Calculations on a 180°-twisted SnSe2 bilayer shifted halfway from AbC AcB to AbC BaC stacking (site letters run upward, cations lowercase and anions uppercase, external field D/ε0 measured along the upward surface normal, nuclei fixed) with rev-vdW-DF2 (remark: not checked against measurements) yield an energy relative to AbC AcB stacking at 2 V/nm of 26.25 meV per unit cell.